Computed values

TiPdNiAl [F4̄3m]
functional: HISS
electronic density of states near the Fermi level (within about 0.4 eV): 0.517 states/eV per atom

ZnCN₂ [C2], Ga_C center, 1-in-8 replacement
functional: r²SCAN+D3(BJ)-ATM
remark: doubtful: it includes the strain energy of another functional's geometry
energy of substitution: 3.7 eV

Ti₃Pd₄In₂ (101̄0) [P3̄m1], 7.7 Å thick film
functional: r²SCAN+D3(BJ)
magnetization M: 0.2 μ_B/atom

ordered Zn₀.₂Cd₀.₈Se [I4̄]
functional: MN12-SX
theoretical energy band gap: 1.5 eV

Hf₂Ta₂C₃ [P1̄], neutral Ta_Hf center, 35-site supercell
functional: r2SCAN
mean outward NN displacement Δr around the defect: -0.032 Å
largest displacement of a host atom: 0.040 Å

CaMg₂Au₂ [I4/mmm], Li_Mg center, 1-in-10 replacement
functional: r2SCAN
cell parameter a: 4.215 Å
cell parameter along the c axis: 12.41 Å
avg. dopant–NN distance (8 neighbors): 2.825 Å
relative change in volume per atom: -0.881 %

Zr2TiMoC4 [C2/m]
functional: PBEsol
electronic density of states near the Fermi level (within about 0.4 eV): 0.335 states/eV per atom

La₂Ir₂Pt₂P₃ (100) [I4̄m2], 6.1 Å thick film
functional: r2SCAN
avg. NN distance rNN: 2.504 Å
slab thickness d between the centres of the outermost atoms: 4.485 Å
minimum atomic pair distance r_min: 2.302 Å